{"formula": "monoclinic AuMg₂Sr₂", "sg": "C2/c", "xc": "r2SCAN meta-GGA", "hyperbolic window width [eV]": 0.00, "average interband ε₂ between 800 and 2500 nm": 37}
{"formula": "trigonal Al₃Cu₂", "sg": "P-3m1", "xc": "r2SCAN meta-GGA", "imaginary dielectric function ε_2 (interband only) at 3 eV": 29, "imaginary dielectric function ε_2 (interband only) at 5 eV": 4.7}
{"formula": "orthorhombic Ti₂Zr", "sg": "Cmcm", "xc": "r2SCAN meta-GGA", "distance between the nearest zirconium and titanium atoms [angstrom]": 2.97, "shortest Ti–Ti distance [angstrom]": 2.99}
{"formula": "Cs2Ni2Mo3O12", "sg": "P213", "xc": "r2SCAN+U", "theoretical lowest direct bandgap [eV]": 4.10}
{"formula": "tetragonal WVCa₂O₆", "sg": "I4/m", "xc": "r2SCAN+U", "mean V spin moment together with the spin it induces in its surroundings [μ_B]": 2, "mean W spin moment together with the spin it induces in its surroundings [μ_B]": 1}
{"formula": "trigonal Co₂PbCs₃F₉", "sg": "P-3m1", "xc": "r2SCAN+U shifted to the HSE06 gap", "direct-transition absorption onset at α = 1 × 10⁴ cm⁻¹ [eV]": 5.91, "theoretical excess of the optical onset over the energy gap [eV]": 0.77, "direct-transition absorption onset at α = 10 × 10⁴ cm⁻¹ [eV]": 6.43, "direct-transition absorption coefficient α(589 nm) [per μm]": 0.00, "ideal PCE at 0.5 μm absorber thickness (direct transitions only) [%]": 0.0}
{"formula": "orthorhombic MnPt₂Si", "sg": "Cmcm", "xc": "r2SCAN meta-GGA", "resistivity–mean free path product along the worst axis [×10⁻¹⁶ Ω m²]": 25.1, "spin polarization of the current [%]": 38}
{"formula": "CsInSn2F8", "sg": "P-1", "xc": "r2SCAN meta-GGA", "E_g (r2SCAN, no SOC) [eV]": 3.70}
{"formula": "orthorhombic InNi₂Sr₂", "sg": "Immm", "xc": "r2SCAN meta-GGA", "reflectivity (450 nm) [%]": 55, "reflectivity (550 nm) [%]": 53, "reflectivity (633 nm) [%]": 56, "reflectivity (650 nm) [%]": 56}
{"formula": "monoclinic PdCu₂Cs₂Br₆", "sg": "C2/m", "xc": "r2SCAN+rVV10", "n(Br 4p) per atom summed over filled states": 5.5, "bromine 4p band centre (filled states only, valence band top at zero) [eV]": -2.99}
{"formula": "monoclinic Rh₂GeSb", "sg": "P2₁/m", "xc": "r2SCAN meta-GGA", "average Bader volume of Rh [Å³]": 17.2, "average Bader volume of Ge [Å³]": 14.6, "average Bader volume of Sb [Å³]": 18.8}
{"formula": "La2Ni2Ge3", "sg": "Cmcm", "xc": "r2SCAN meta-GGA", "volume [Å³ per atom]": 19.7}
{"formula": "monoclinic Gd₂OS₂", "sg": "P2₁/c", "xc": "r2SCAN meta-GGA", "electron density-of-states effective mass [mₑ]": 5.9, "conduction band effective density of states N_c at 300 K [cm^-3]": 3.6e+20, "gap to the next-higher conduction band in the same spin channel [eV]": 0.00, "effective mass (holes) [mₑ]": 1.1, "density-of-states mass m_d* for holes [mₑ]": 1.5, "VB effective density of states at 300 K [cm^-3]": 4.7e+19}
{"formula": "monoclinic ordered PtTe₁.₅S₀.₅", "sg": "C2/m", "xc": "r2SCAN+rVV10", "reflectivity (450 nm) [%]": 48, "reflectivity (550 nm) [%]": 49, "reflectivity (633 nm) [%]": 48, "reflectivity (650 nm) [%]": 48}
{"formula": "monoclinic Ga₂Pt₈V", "sg": "C2/m", "xc": "r2SCAN meta-GGA", "magnetization M [μB per atom]": 0.00}
{"formula": "TiRhP", "sg": "P-62m", "xc": "r2SCAN meta-GGA", "bare Drude plasma energy [eV]": 1.84, "smallest principal value of unscreened ħω_p [eV]": 1.68, "lowest volume plasmon energy E_p [eV]": 21.84, "solar absorptance of an opaque sample [%]": 45, "visible transmittance T_vis at a film thickness of 10 nm [%]": 23, "hyperbolic window width [eV]": 0.00}